DFT results

Crystal & Space group & Theory & Hole polaron mass [m_e] \\
\hline
ZnInGaTeSe3 & P1 & r2SCAN+rVV10 and r2SCAN & 0.52 \\